## V4ZnSnC2 (No. 187)
PET-OMat-S (machine-learned potential) results
remark: without LO-TO splitting
highest optical phonon frequency at Γ: 666 cm-1

## BaSrCl4 (P4/mmm)
PBEsol results
remark: without LO-TO splitting
highest optical phonon frequency at Γ: 199 cm-1

## Ag5Pt4Ni (No. 47)
LDA results
remark: without LO-TO splitting
highest optical phonon frequency at Γ: 224 cm-1

## Al2PN (No. 38)
rev-vdW-DF2 results
remark: without LO-TO splitting
highest optical phonon frequency at Γ: 711 cm-1